Computed values

r²SCAN ΔSCF on r²SCAN+rVV10 geometries predicts that a surface Co atom (bonded to 9 Co, and to C of the adsorbate; 0.1 Å above the adsorbate-free surface's top heavy atom; one of 3 alike) beside intact adsorbed CO on bare Co(0001) (coverage 1.19 per nm²) (remark: about the mean of a spin-split line) has a Co 2p3/2 relative binding energy (substrate line set to zero) of -0.08 eV, a Co 2p3/2 initial-state shift vs. the substrate line of -0.15 eV and a final-state (screening) contribution to the Co 2p3/2 binding energy shift from the substrate line of 0.07 eV.
PBEsol ΔSCF on r²SCAN+rVV10 geometries predicts that a Co atom (bonded to 4 C and Co, and to Si of the surface) of intact adsorbed Co2(CO)8 on bare CoSi2(111) slab whose topmost trilayer is Si–Co–Si (adsorbate coverage of 0.91 per nm²) (remark: its lab check passed, but had no case like this; at best metastable, as a reacted form is lower; less sure for a transition metal in a compound) has a Co 2p3/2 relative binding energy (substrate line set to zero) of 1.75 eV.
PBEsol ΔSCF on r²SCAN+rVV10 geometries gives a Co atom (in a molecule with no bond to the surface; bonded to 5 C and Co; one of 2 alike) of intact adsorbed dicobalt hexacarbonyl tert-butylacetylene on hydroxylated α-Al2O3(0001), with 15.3 bridging OH per nm² (coverage 0.73 per nm²) (remark: not checked against measurements; less sure for a transition metal in a compound) a core-level Co 2p3/2 binding-energy shift (relative to Co bonded to 5 C and Co in gaseous CCTBA) of -0.94 eV.
RPBE ΔSCF on r²SCAN+rVV10 geometries predicts that a Co atom (bonded to 4 C and Co) of intact adsorbed dicobalt hexacarbonyl tert-butylacetylene on bare Pnma-NiSi(010) (shortest cell edge along b) (adsorbate coverage of 0.44 per nm²) (remark: not checked against measurements; the thin slab distorts; the surface is metastable, as it has a lower form; partly dissociated, with a bond stretched by over 18%; a bond of the surface opens; less sure for a transition metal in a compound) has a core-level Co 2p3/2 binding-energy shift (relative to Co bonded to 5 C and Co in gaseous CCTBA, after adding the adsorbate-free surface's work function) of -2.44 eV.
RPBE ΔSCF on r²SCAN+rVV10 geometries gives a Co atom (bonded to 5 C, and to Si of the surface; one of 2 alike) of intact adsorbed dicobalt hexacarbonyl tert-butylacetylene on bare C54-TiSi2(001) (coverage 0.64 per nm²) (remark: not checked against measurements; the thin slab distorts; the surface is metastable, as it has a lower form; partly dissociated, with a bond stretched by over 18%; less sure for a transition metal in a compound) a core-level Co 2p3/2 binding-energy shift (relative to Co bonded to 5 C and Co in gaseous CCTBA, after adding the adsorbate-free surface's work function) of -3.80 eV.
r²SCAN ΔSCF on r²SCAN+rVV10 geometries predicts that a Co atom (in C12H10Co2O6; bonded to 5 C and Co, and to O of the surface) of reacted dicobalt hexacarbonyl tert-butylacetylene (rearranged) on bare m-HfO2(-111) surface (adsorbate coverage of 0.76 per nm²) (remark: not checked against measurements; other products may be lower; less sure, as electrons probably drifted into a level that the hole pulls down; less sure for a transition metal in a compound) has a core-level Co 2p3/2 binding-energy shift (relative to Co bonded to 5 C and Co in gaseous CCTBA) of -0.15 eV and a final-state (screening) part of the Co 2p3/2 shift (relative to Co bonded to 5 C and Co in gaseous CCTBA) of -0.88 eV.
RPBE ΔSCF on r²SCAN+rVV10 geometries gives a Co atom (bonded to 3 C and N, and to 2 Ru of the surface) of intact adsorbed Co(CO)3(NO) on clean Ru(0001) surface (adsorbate coverage of 0.99 per nm²) (remark: not checked against measurements; partly dissociated, with a bond stretched by over 18%; less sure for a transition metal in a compound) a work-function-corrected Co 2p3/2 binding-energy shift (φ of the adsorbate-free surface added) relative to Co coordinated by N and 3 C in the free Co(CO)3(NO) molecule of -3.50 eV.
RPBE ΔSCF on r²SCAN+rVV10 geometries gives a Co atom (in C5H5Co; bonded to 5 C, and to 4 W of the surface) of the adsorbed product of the step CoCp2 → Co(C5H5)* + C5H5* on clean W(110) surface (adsorbate coverage of 0.88 per nm²) (remark: not checked against measurements; the product may have lower forms; less sure for a transition metal in a compound) a core-level Co 2p3/2 binding-energy shift (relative to Co bonded to 7 C in gaseous CoCp(CO)2, after adding the adsorbate-free surface's work function) of -2.94 eV.